Simulation summary

amorphous InGaZnO4 of low density (4.75 g/cm³), O atom (bonded to 1 In, 1 Ga and 1 Zn at 1.80 to 2.10 Å), defect-free, quenched sample 4 / DFT-r2SCAN (remark: such values missed their lab check; a learned potential made the glass) / C_Q(¹⁷O): 4.63 MHz / η$_{Q}$: 0.64